PBE0-D3(BJ)//ωB97X-D3(BJ) gives the dissociation of gaseous RuF(CO)2 into RuF(CO) and CO (remark: not checked against measurements) a bond dissociation energy at 0 K of 2.38 eV. B2GP-PLYP-D3(BJ)//ωB97X-D3(BJ) predicts that the gas-phase dissociation AlHMe2 → AlHMe + CH3 (remark: not checked against measurements) has a bond dissociation energy at 0 K of 3.45 eV. B2GP-PLYP-D3(BJ)//ωB97X-D3(BJ) predicts that the gas-phase dissociation CF3CH2CH3 → CH3CH2CF2 + F (parent molecule: 1,1,1-trifluoropropane) (remark: not checked against measurements) has a bond dissociation energy at 0 K of 5.34 eV. r2SCAN-D4//ωB97X-D3(BJ) predicts that the dissociation of gaseous BF2(OH) into BF2 and OH (remark: not checked against measurements) has a bond dissociation energy at 0 K of 6.19 eV. B2GP-PLYP-D3(BJ)//ωB97X-D3(BJ) gives SiH3F → SiH3 + F (gas phase) (remark: not checked against measurements) a bond dissociation energy at 0 K of 6.40 eV. CCSD(T)//ωB97X-D3(BJ) predicts that the gas-phase dissociation HfMeCl2 → HfCl2 + CH3 (remark: not checked against measurements; spin-contaminated) has a bond dissociation energy at 0 K of 3.03 eV. PBE0-D3(BJ)//ωB97X-D3(BJ) gives the gas-phase dissociation Mo(C2Me2)(CO)4 → Mo(CO)4 + MeC≡CMe (C2Me2: 2-butyne) (remark: not checked against measurements) a bond dissociation energy at 0 K of 1.81 eV. PBE0-D3(BJ)//ωB97X-D3(BJ) gives the gas-phase dissociation MoCp(OH) → Mo(OH) + Cp (remark: not checked against measurements) a bond dissociation energy at 0 K of 3.96 eV. r2SCAN-D4//ωB97X-D3(BJ) predicts that the dissociation of gaseous TaCl4(OAc) into TaCl4 and OAc (remark: not checked against measurements) has a bond dissociation energy at 0 K of 4.13 eV. r2SCAN-D4//ωB97X-D3(BJ) gives the gas-phase dissociation SiCl2(SMe) → SiCl2 + SMe (remark: not checked against measurements) a bond dissociation energy at 0 K of 2.14 eV. ωB97M-V//ωB97X-D3(BJ) predicts that AlH2(PH3) → AlH(PH3) + H (gas phase) (remark: not checked against measurements) has a bond dissociation energy at 0 K of 2.23 eV. CCSD(T)//ωB97X-D3(BJ) gives AuBr2 → AuBr + Br (gas phase) (remark: not checked against measurements) a bond dissociation energy at 0 K of 2.04 eV. r2SCAN-D4//ωB97X-D3(BJ) predicts that the gas-phase dissociation Mo(NtBu)2(NH2) → Mo(NtBu)2 + NH2 (remark: not checked against measurements; a ground state's spin is unsure) has a bond dissociation energy at 0 K of 3.95 eV. ωB97M-V//ωB97X-D3(BJ) gives the gas-phase dissociation La(iPr-fmd)2 → La(iPr-fmd) + iPr-fmd (iPr-fmd: N,N'-diisopropylformamidinato) (remark: not checked against measurements; a ground state's spin is unsure) a bond dissociation energy at 0 K of 4.67 eV. CCSD(T)//ωB97X-D3(BJ) gives the dissociation of gaseous AlCl2(NH3) into AlCl2 and NH3 (remark: not checked against measurements) a bond dissociation energy at 0 K of 1.18 eV. PBE0-D3(BJ)//ωB97X-D3(BJ) predicts that the gas-phase dissociation MoCl2(NMe2) → MoCl2 + NMe2 (remark: not checked against measurements) has a bond dissociation energy at 0 K of 3.32 eV.